Simulation summary

formula, case, method, remark, result
bare Ru(0001), "reaction [C4H9O3Si]H* + RuO4 → [C4H9O3Si]RuO3(OH)* at a full inhibitor layer of butyltrihydroxysilane (bound by Si(nBu)(OH)3 → SiC4H11O3* + ½ H2; 5.1 per nm²), less one molecule per cell,, 1.57 nm² cell, gas at 10 Pa", transition-state theory on rev-vdW-DF2//r2SCAN+rVV10, "not checked against measurements; from a constrained structure, not a true saddle; other bonds change too; the adsorbed precursor is ionized, so this holds only at about one per cell; the reference layer relaxed to a lower form; the top may be a constrained point on the way into the layer; with estimated vibrations", "log10(r_net / s⁻¹) per site at 150 °C, competing reactions neglected 4.3; log10(r_net / s⁻¹) per site at 250 °C, competing reactions neglected 4.3; log10(r_net / s⁻¹) per site at 350 °C, competing reactions neglected 4.2"
clean copper (111) surface, "reaction AlH3(NMe3) → AlH3* + NMe3* (AlH3(NMe3) = trihydrido(trimethylamine)aluminium) at a full inhibitor layer of butanethiol (bound by BuSH → C4H9S* + ½ H2; 6.1 per nm²), less one molecule per cell,, surface cell area 1.48 nm², p = 10 Pa", transition-state theory on rev-vdW-DF2//r2SCAN+rVV10, "not checked against measurements; a by-product's leaving isn't counted; a higher saddle may lie on the way; from a constrained structure, not a true saddle; other bonds change too; the product can fall back, so it assumes a further step that takes 1 s; the top may be a constrained point on the way into the layer; with estimated vibrations", "log10(r_net / s⁻¹) per site at 150 °C, competing reactions neglected -6.2; log10(r_net / s⁻¹) per site at 250 °C, competing reactions neglected -7.5; log10(r_net / s⁻¹) per site at 350 °C, competing reactions neglected -8.4"
"methylated amorphous SiO2 as a model for SiOCH, with 2.8 Si–CH3 nm⁻² and 1.4 OH nm⁻²", "reaction O-[C3H9Si]* + Si(NCO)4 → O-Si(NCO)3* + [C3H9Si]NCO at a full inhibitor layer of (dimethylamino)trimethylsilane (bound by SiMe3(NMe2) + H* → SiC3H9* + C2H7N; 0.7 per nm²), surface cell area 1.45 nm², p = 10 Pa", transition-state theory on rev-vdW-DF2//r2SCAN+rVV10, not checked against measurements; one patch of a glass that a learned potential made; the slab may have a lower form; with estimated vibrations, "log10(r_net / s⁻¹) per site at 150 °C, competing reactions neglected -23.4; log10(r_net / s⁻¹) per site at 250 °C, competing reactions neglected -19.4; log10(r_net / s⁻¹) per site at 350 °C, competing reactions neglected -16.7"
clean platinum (111) surface, "reaction MoO2Cl2 → MoO2Cl* + Cl* at a full inhibitor layer of butylphosphonic acid (bound by BuPO3H2 → PC4H10O3* + ½ H2; 4.8 per nm²), surface cell area 1.67 nm², p = 10 Pa", transition-state theory on rev-vdW-DF2//r2SCAN+rVV10, "not checked against measurements; from a constrained structure, not a true saddle; the product can fall back, so it assumes a further step that takes 1 s; the top may be a constrained point on the way into the layer; with estimated vibrations", "log10(r_net / s⁻¹) per site at 250 °C, competing reactions neglected -16.6; log10(r_net / s⁻¹) per site at 400 °C, competing reactions neglected -15.8; log10(r_net / s⁻¹) per site at 550 °C, competing reactions neglected -15.2"
clean tungsten (110) surface, "reaction C4H9S* → C4H8 + SH* at a full inhibitor layer of butanethiol (bound by BuSH → C4H9S* + ½ H2; 6.1 per nm²), surface cell area 1.48 nm²", transition-state theory on r2SCAN+rVV10, this method missed its lab check on layers' densities and losses; the loss may only thin the layer; with estimated vibrations, "log10(r_net / s⁻¹) per site at 150 °C, competing reactions neglected -12.0; log10(r_net / s⁻¹) per site at 250 °C, competing reactions neglected -7.3; log10(r_net / s⁻¹) per site at 350 °C, competing reactions neglected -4.0; log10(r_net / s⁻¹) per site at 450 °C, competing reactions neglected -1.7"
OH-terminated amorphous HfO2 (6.7 OH nm⁻²), "reaction [C8H17S]* + HfCp(NMe2)3 → NMe2* + [C8H17S]Hf(C5H5)(NMe2)2 (HfCp(NMe2)3 = (cyclopentadienyl)tris(dimethylamido)hafnium) at a full inhibitor layer of 1-octanethiol (bound by OctSH + OH* → C8H17S* + H2O; 4.2 per nm²), less one molecule per cell,, surface cell area 1.19 nm², p = 10 Pa", transition-state theory on r2SCAN+rVV10, "not checked against measurements; from a constrained structure, not a true saddle; one patch of a glass that a learned potential made; the separated products may be too high; with estimated vibrations", "log10(r_net / s⁻¹) per site at 150 °C, competing reactions neglected -12.5; log10(r_net / s⁻¹) per site at 250 °C, competing reactions neglected -11.5; log10(r_net / s⁻¹) per site at 350 °C, competing reactions neglected -10.8"
"amorphous Ta2O5 at an OH density of 4.7 per nm² with adsorbed Mo(cht)(CO)2*, formed by loss of CO from Mo(cht)(CO)3", "reaction Mo(cht)(CO)2* + H2 → MoH(CO)2(cht·H)* (with further changes of bonds), surface cell area 1.27 nm², p = 10 Pa", transition-state theory on r2SCAN+rVV10, "not checked against measurements; a higher saddle may lie on the way; one patch of a glass that a learned potential made; other bonds change too; the product can fall back, so it assumes a further step that takes 1 s; the slab has a lower form", "log10(r_net / s⁻¹) per site at 150 °C, competing reactions neglected -17.9; log10(r_net / s⁻¹) per site at 250 °C, competing reactions neglected -16.5; log10(r_net / s⁻¹) per site at 350 °C, competing reactions neglected -15.7; log10(r_net / s⁻¹) per site at 450 °C, competing reactions neglected -15.0"
bare (100) face of TiN, "reaction MoCl5 → MoCl4* + Cl* at a full inhibitor layer of phenol (bound by phenol → C6H5O* + ½ H2; 5.6 per nm²), surface cell area 1.78 nm², p = 10 Pa", transition-state theory on rev-vdW-DF2//r2SCAN+rVV10, "not checked against measurements; from a constrained structure, not a true saddle; its electronic state is in doubt; the adsorbed precursor is ionized, so this holds only at about one per cell; the final products' energy is unknown; the top may be a constrained point on the way into the layer; with estimated vibrations", "log10(r_net / s⁻¹) per site at 250 °C, competing reactions neglected -43.2; log10(r_net / s⁻¹) per site at 400 °C, competing reactions neglected -34.1; log10(r_net / s⁻¹) per site at 550 °C, competing reactions neglected -28.3"
amorphous Al2O3 with 7.2 OH per nm², "reaction Si2H6 → SiH2(SiH3)* + H* (with one of the surface's OH pulled off it and onto the Si, so that the unit has no bond to the surface), 1.11 nm² cell, gas at 10 Pa", transition-state theory on ωB97M-V//r2SCAN+rVV10, "r2SCAN+rVV10 missed its lab check on sticking probabilities; a lower path may exist; a product has no bond to the surface, and might desorb; includes a surface proton's move; one patch of a glass that a learned potential made; the product can fall back, so it assumes a further step that takes 1 s; the saddle may be that of another motion; the slab has a lower form; with estimated vibrations", "log10(r_net / s⁻¹) per site at 150 °C, competing reactions neglected -10.2; log10(r_net / s⁻¹) per site at 250 °C, competing reactions neglected -10.2; log10(r_net / s⁻¹) per site at 350 °C, competing reactions neglected -10.7; log10(r_net / s⁻¹) per site at 450 °C, competing reactions neglected -11.1"
"hydroxylated monoclinic ZrO2(-111), with 4.5 bridging OH per nm², carrying the product of O-H* + Ru(PhEt)(Et-chd) → O-Ru(PhEt)(Et-chd·H)*", "reaction Ru(PhEt)(Et-chd·H)* + H2 → Ru(Et-chd·H)(H2)* + PhEt (with further changes of bonds, with the co-reactant's H-H bond parted), surface cell area 1.33 nm², p = 10 Pa", transition-state theory on optB88-vdW//r2SCAN+rVV10, not checked against measurements; a lower path may exist; an unconfirmed saddle; other bonds change too; the saddle may be that of another motion; with estimated vibrations, "log10(r_net / s⁻¹) per site at 150 °C, competing reactions neglected -12.0; log10(r_net / s⁻¹) per site at 250 °C, competing reactions neglected -9.2; log10(r_net / s⁻¹) per site at 350 °C, competing reactions neglected -7.3; log10(r_net / s⁻¹) per site at 450 °C, competing reactions neglected -6.0"
"Si(100)-(2×1), with one OH and one H on each dimer, and every OH on the same side of the row", "reaction O-[C3H9Si]* + Hf(NMe2)4 → O-Hf(NMe2)3* + [C3H9Si]NMe2 (Hf(NMe2)4 = tetrakis(dimethylamido)hafnium) at a full inhibitor layer of (dimethylamino)trimethylsilane (bound by SiMe3(NMe2) + H* → SiC3H9* + C2H7N; 3.4 per nm²), 1.18 nm² cell, gas at 10 Pa", transition-state theory on r2SCAN+rVV10, "not checked against measurements; from a constrained structure, not a true saddle; the final products' energy is unknown; with estimated vibrations", "log10(r_net / s⁻¹) per site at 150 °C, competing reactions neglected -51.3; log10(r_net / s⁻¹) per site at 250 °C, competing reactions neglected -42.5; log10(r_net / s⁻¹) per site at 350 °C, competing reactions neglected -36.6"
"amorphous WO3 with 4.1 OH per nm² (a model of tungsten's native oxide), carrying the product of Mo(PhEt)2 → Mo(PhEt)* + PhEt", "reaction Mo(PhEt)* + H2 → MoH(PhEt)* + H* (with that H on an atom that held the fragment), 1.46 nm² cell, gas at 10 Pa", transition-state theory on HSE06-D3(BJ)//r2SCAN+rVV10, "not checked against measurements; a higher saddle may lie on the way; a lower path may exist; a spin crossing wasn't calculated; one patch of a glass that a learned potential made; the path runs on past a lower product; the precursor's own reaction is doubtful; the product can fall back, so it assumes a further step that takes 1 s; with estimated vibrations", "log10(r_net / s⁻¹) per site at 150 °C, competing reactions neglected -13.8; log10(r_net / s⁻¹) per site at 250 °C, competing reactions neglected -13.0; log10(r_net / s⁻¹) per site at 350 °C, competing reactions neglected -12.5; log10(r_net / s⁻¹) per site at 450 °C, competing reactions neglected -12.1"
bare Mo(110), "reaction C2H5O* → C2H4 + OH* at a full inhibitor layer of ethanol (bound by EtOH → C2H5O* + ½ H2; 5.9 per nm²), 1.54 nm² cell", transition-state theory on rev-vdW-DF2//r2SCAN+rVV10, r2SCAN+rVV10 missed its lab check on layers' densities and losses; the loss may only thin the layer; the reference surface relaxed to a lower form; with estimated vibrations, "log10(r_net / s⁻¹) per site at 150 °C, competing reactions neglected -5.5; log10(r_net / s⁻¹) per site at 250 °C, competing reactions neglected -1.8; log10(r_net / s⁻¹) per site at 350 °C, competing reactions neglected 0.7; log10(r_net / s⁻¹) per site at 450 °C, competing reactions neglected 2.4"
"Si0.5Ge0.5(100) whose mixed Si-Ge dimers bear OH on Si and H on Ge, on alternating sides of the row", "reaction Ge-H* + MoCl5 → Ge-MoCl4* + HCl at a full inhibitor layer of (dimethylamino)trimethylsilane (bound by SiMe3(NMe2) + H* → SiC3H9* + C2H7N; 3.3 per nm²), less one molecule per cell,, surface cell area 1.22 nm², p = 10 Pa", transition-state theory on optB88-vdW//r2SCAN+rVV10, "not checked against measurements; an electron may have moved between the precursor and the surface; from a constrained structure, not a true saddle; one random arrangement of the alloy; with estimated vibrations", "log10(r_net / s⁻¹) per site at 250 °C, competing reactions neglected -6.3; log10(r_net / s⁻¹) per site at 400 °C, competing reactions neglected -4.9; log10(r_net / s⁻¹) per site at 550 °C, competing reactions neglected -4.0"
(0001) face of 4H-SiC with a single OH on every outermost silicon, "reaction Ru(dmbd)(CO)3 → Ru(dmbd)(CO)2* + CO (Ru(dmbd)(CO)3 = tricarbonyl(2,3-dimethylbutadiene)ruthenium), surface cell area 0.98 nm², p = 10 Pa", transition-state theory on optB88-vdW//r2SCAN+rVV10, "r2SCAN+rVV10 missed its lab check on sticking probabilities; from a constrained structure, not a true saddle; on the hexagonally stacked one of this polytype's two terraces; with estimated vibrations", "log10(r_net / s⁻¹) per site at 150 °C, competing reactions neglected -18.3; log10(r_net / s⁻¹) per site at 250 °C, competing reactions neglected -15.4; log10(r_net / s⁻¹) per site at 350 °C, competing reactions neglected -13.4; log10(r_net / s⁻¹) per site at 450 °C, competing reactions neglected -11.9"
H-passivated Ge(100)-2×1 with each dimer atom bonded to one H, "reaction Ge-H* + AsH3 → Ge-AsH2* + H2, surface cell area 1.28 nm², p = 10 Pa", transition-state theory on r2SCAN+rVV10, this method missed its lab check on sticking probabilities; a lower path may exist, "log10(r_net / s⁻¹) per site at 150 °C, competing reactions neglected -17.8; log10(r_net / s⁻¹) per site at 250 °C, competing reactions neglected -14.0; log10(r_net / s⁻¹) per site at 350 °C, competing reactions neglected -11.4; log10(r_net / s⁻¹) per site at 450 °C, competing reactions neglected -9.5"